Simulation summary

According to ωB97X-D3(BJ), the gas-phase ligand exchange IrCl(CO)3 + SiH2Cl2 → IrH(CO)3 + SiHCl3 has an entropy of the singlet transition state for step 1 of 2 relative to the separated reactants at 298 K and 1 bar of -173.5 J/(mol K) and a ΔZPVE (TS minus isolated reactants, singlet PES, step 1 of 2) of 1.6 kJ/mol. According to ωB97X-D3(BJ), the gas-phase insertion B(CH3)3 + GeH2 → CH3B(CH3)GeH2CH3 has an entropy of the singlet transition state for step 2 of 2 relative to the separated reactants at 298 K and 1 bar of -180.4 J/(mol K) and a ΔZPVE (TS minus isolated reactants, singlet PES, step 2 of 2) of 15.7 kJ/mol. At the ωB97X-D3(BJ) level, the insertion reaction MoBr4 + SiF2 → Mo(SiBrF2)Br3 in the gas phase shows a transition-state entropy at 298 K and 1 bar relative to the separated reactants, triplet path, step 2 of 2 of -162.5 J/(mol K) and a zero-point energy contribution to the TS enthalpy, step 2 of 2, triplet path, relative to isolated reactants of 6.0 kJ/mol. At the ωB97X-D3(BJ) level, the gas-phase formation of InBrCl2 and BBr2Cl from InCl3 and BBr3 via ligand exchange shows an entropy of the singlet transition state for step 2 of 2 relative to the separated reactants at 298 K and 1 bar of -165.9 J/(mol K) and a ΔZPVE (TS minus isolated reactants, singlet PES, step 2 of 2) of 1.0 kJ/mol.